formula & space group & case & theory & remark & result & experiment \\
\hline
LaBC(100) surface & No. 107 & 6.0-Å-thick slab & PBEsol & - & density of states within about 0.2 eV of the Fermi energy 0.565 states/eV per atom & - \\
W2CSi & No. 187 & - & PBE & - & density of states within about 0.4 eV of the Fermi energy 0.384 states/eV per atom & - \\
hcp Cu(11-20) surface & - & 7.7-Å-thick slab & LDA (VWN) & doubtful: it includes the strain energy of another functional's geometry & surface energy 2.06 J m⁻² & Cu (phase not stated): mean surface energy = 1.72 J/m² (at the melting point) \\
ordered Mg0.25Cd0.75O & No. 221 & - & PET-MAD-S 1.6 (machine-learned potential) & - & VRH shear modulus G 61.92 GPa; VRH Young's modulus 163.0 GPa; Poisson's ratio (Hill) 0.316; polycrystalline longitudinal elastic wave velocity vl 5.673 km/s; transverse sound velocity vt of the polycrystalline aggregate 2.942 km/s; θD from the mean sound velocity 424.2 K & - \\
Fe2ZnGe & P4/mmm & - & PBEsol & - & net magnetic moment μ 0.38 μB per atom & - \\
L12 AlCu3 & Pm-3m & (111) surface, 8.5 Å film & PBE & - & electron work function 4.65 eV & - \\
chromium tantalum nitride CrTaN2 & No. 8 & - & HSE06 & not the ground state & calculated band gap 0.00 eV & - \\
Si3Ge & P-4m2 & - & GFN1-xTB (tight binding) & - & volume 22.6 Å³ per atom & - \\
ordered InBr0.5I0.5(010) surface & No. 38 & 4.6-Å-thick slab & PBEsol & - & E_vac − E_VBM 5.26 eV & - \\
aluminum indium gallium arsenide AlInGaAs3 & No. 9 & - & GFN1-xTB (tight binding) & - & transverse sound velocity vt of the polycrystalline aggregate 2.071 km/s; θD from the mean sound velocity 241.0 K & - \\
Ca12N4As3P & No. 6 & - & rev-vdW-DF2 & - & calculated band gap 0.88 eV & - \\
TeO2 & - & slab model of the (001) surface, roughly 9 Å in thickness, outermost Te sites occupied by Si & PW91 & - & E_vac − E_VBM 6.45 eV & - \\